{"formula": "Sr2Pd", "sg": "I4/mcm", "xc": "r2SCAN", "ρ0λ along c [10⁻¹⁶ Ω m²]": 26.35}
{"formula": "Cs2LiBiBr6", "sg": "Fm-3m", "xc": "PBE0", "atomic volume [Å3/atom]": 35}